Calculated properties

We ran r²SCAN with semicore states on an O atom (bonded to 1 In, 1 Ga and 1 Zn at 1.82 to 2.11 Å) in amorphous InGaZnO4 (cooled at 3 K/ps) (defect-free, quenched sample 4) (remark: such values missed their lab check; a learned potential made the glass; the sign means little, as η is near 1) and found that its C_Q (e²qQ/h) of ¹⁷O is 3.86 MHz.